Calculated properties

Within DFT-LDA, tetragonal CoGaGe (cobalt gallium germanide) (space group P4/nmm) (+2.4% (001) biaxial strain, out-of-plane dimension fixed) (remark: doubtful: the smearing may have much effect on the result) is found to have a spin polarization P close to the Fermi level of 0.81 % and a maximum site-projected spin moment of 0.287 Bohr magnetons. monoclinic intermetallic Co₃NiAl₂ (space group Cm) was studied in optB88-vdW (remark: doubtful: it includes the strain energy of another functional's geometry), where its formation enthalpy equals -0.2 eV per atom. tetragonal Ti₂TaNbNi₂Ga₁₀ (space group I4/mmm) was studied in SevenNet-l3i5 (machine-learned potential), where its Hill-averaged shear modulus GH equals 21.19 GPa, its Young's modulus E in the Hill approximation equals 59.97 GPa, its elastic modulus C11 equals 187.9 GPa, its elastic modulus C12 equals 87.96 GPa, its elastic modulus C13 equals 93.71 GPa and its elastic modulus C33 equals 143.5 GPa. Within WC, AgCu2Cl4 (space group P-42m) (at 4 GPa) is found to have a calculated energy gap of 0.0 eV. tetragonal V₃Se (vanadium selenide) (space group I-42m) (with the lattice vectors of V₃S) was studied in HSE, where its D(E) averaged from about 0.4 eV below to about 0.4 eV above EF equals 0.527 states/eV per atom. Within r2SCAN+D3(BJ), monoclinic C₁₆H₆Cl₂N₄ (space group P2₁/c) (1 GPa) is found to have a lowest q = 0 optical phonon frequency ν_opt (minus sign if imaginary) of 20.18 cm^-1. Within GGA-PBEsol, tetragonal ScCu₄P₂ (scandium copper phosphide) (space group P4₂/mnm) is found to have a formation enthalpy of -0.5 eV per atom. rhombohedral Y₆TaO₁₂ (yttrium tantalum oxide) (space group R-3) was studied in GGA-PBEsol, where its D(E) averaged from about 0.4 eV below to about 0.4 eV above EF equals 0.550 states/eV per atom. Within r²SCAN, cubic intermetallic HfAuCuIn (space group F-43m) is found to have a Poisson's ratio (Hill) of 0.384, a longitudinal wave speed cL in a polycrystal of 3.812 km/s, a S-wave velocity of the polycrystalline material of 1.653 km/s and a Debye temperature from elastic constants of 213.5 K. Ni8AuPdSn2 (space group P3m1) was studied in HSE, where its formation enthalpy equals 0.0 eV per atom. tetragonal intermetallic MnAl₃ (space group P4₂/mnm) ((001)-plane biaxial strain: -0.8%) was studied in r²SCAN, where its calculated energy gap equals 0.0 eV. In experiments on unstrained MnAl3 (phase not stated), the band gap is 0 eV (metallic, no gap). Within HSE06+D3, rhombohedral Lu₂CCl₂ (space group R-3m) (2 GPa) is found to have an atomic volume of 20 Å^3/atom. trigonal Mg₄Ta₂O₉ (magnesium tantalum oxide) (space group P-3) was studied in SCAN (remark: doubtful: it includes the strain energy of another functional's geometry), where its formation enthalpy equals -3.0 eV per atom. Pb2AlTaO6 (space group P4/mmm) was studied in GGA-PBEsol, where its lowest q = 0 optical phonon frequency ν_opt (minus sign if imaginary) equals 21.63 cm^-1, its threshold energy for strong absorption (10 per micrometer) equals 3.279 eV, its R at 589 nm equals 23.23 %, its refractive index at a wavelength of 589 nm equals 2.861, its extinction coefficient k at 589 nm equals 0.019 and its refractive index at a wavelength of 193 nm equals 1.910. rhombohedral intermetallic Ca₄MgIn₃ (space group R-3m) was studied in rev-vdW-DF2, where its D(E) averaged from about 0.2 eV below to about 0.2 eV above EF equals 0.485 states/eV per atom. tetragonal La₅SbBi₄ (space group I4/m) (-1% axial strain in the [001] direction) was studied in PET-MAD-S 1.6 (machine-learned potential), where its atomic volume equals 36 Å^3/atom.